Simulation summary

We ran DFT (PBEsol) on MgCd2Hg3Se6 (P3m1) (+2% uniaxial strain along [1-100]) and found that its average lateral strain is -0.750 %.

We ran DFT (PBEsol) on CuInSe2 (R3m) (+2% uniaxial strain along [11-20]) and found that its average lateral strain is -0.693 %.

When TiReGe (P6̄2m, no. 189) (-1% uniaxial strain along [11-20]) is calculated with r2SCAN meta-GGA, the average lateral strain is 0.331 %.

When ZnSiSb₂ (P3m1, no. 156) (+3.6% uniaxial strain along [0001]) is calculated with DFT (PBE), the average lateral strain is -0.626 %.

When δ2-MoN (-1.2% uniaxial strain along [0001]) is calculated with DFT (PBE), the average lateral strain is 0.346 %.

We ran DFT (PBE) on chalcopyrite ZnGeAs₂ (+1.5% uniaxial strain along [001]) and found that its average lateral strain is -0.464 %.

We ran PBE+D3(BJ) on ZrReSe₄ (P6̄m2, no. 187) (+0.8% uniaxial strain along [11-20]) and found that its average lateral strain is -0.359 %.

When ZrTiVN₃ (P3m1, no. 156) (+1.6% uniaxial strain along [1-100]) is calculated with r2SCAN meta-GGA, the average lateral strain is -0.418 %.

We ran rev-vdW-DF2 on SnCd₃Se₂Te₂ (P4mm, no. 99) (+0.8% uniaxial strain along [110]) and found that its average lateral strain is -0.189 %.

When rutile ZnF2 (P42/mnm) (-1.5% uniaxial strain along [001]) is calculated with DFT (PBE), the average lateral strain is 0.635 %.

We ran DFT (PBEsol) on Li₂FeCuO₄ (I4̄m2, no. 119) (-0.5% uniaxial strain along [001]) and found that its average lateral strain is 0.165 %.

When Pd3AuCu4 (Pmm2) (-1% uniaxial strain along [001]) is calculated with DFT (PBEsol) (remark: doubtful), the average lateral strain is 0.357 %.

When Al₂AsSb (R3m, no. 160) (-4.5% uniaxial strain along [0001]) is calculated with DFT (PBEsol), the average lateral strain is 1.107 %.

We ran r2SCAN meta-GGA on CrSi2-type TaGe₂ (+0.5% uniaxial strain along [0001]) and found that its average lateral strain is -0.099 %.

When ScGaAlInO6 (R3) (+0.75% uniaxial strain along [0001]) is calculated with DFT-LDA, the average lateral strain is -0.178 %.

We ran DFT (PBEsol) on MoWAl₂N₄ (P3m1, no. 156) (+1.5% uniaxial strain along [0001]) and found that its average lateral strain is -0.437 %.

When Ga₄Al₂P₃As₃ (P3m1, no. 156) (-0.5% uniaxial strain along [11-20]) is calculated with r2SCAN meta-GGA, the average lateral strain is 0.111 %.

When SnGe3Si2N8 (Pm) (+1.5% uniaxial strain along [100]) is calculated with DFT (PBE), the average lateral strain is -0.323 %.

When CdHgSSe (P3m1, no. 156) (+1.6% uniaxial strain along [0001]) is calculated with DFT (PBEsol), the average lateral strain is -0.501 %.

We ran DFT (PBE) on BaZrS₂ (R3̄m, no. 166) (+1.5% uniaxial strain along [1-100]) and found that its average lateral strain is -0.494 %.

We ran DFT (PBEsol) on HfW₂MoN₄ (P6̄m2, no. 187) (+1.5% uniaxial strain along [0001]) and found that its average lateral strain is -0.395 %.

We ran DFT (PBEsol) on Fe8PtNi3 (P-3m1) (+0.75% uniaxial strain along [0001]) and found that its average lateral strain is -0.190 %.

When HgZnS₂ (P3m1, no. 156) (-1.5% uniaxial strain along [11-20]) is calculated with DFT (PBEsol), the average lateral strain is 0.485 %.

When Ti₃SeS₂ (P6̄m2, no. 187) (+1% uniaxial strain along [0001]) is calculated with DFT (PBE), the average lateral strain is -0.287 %.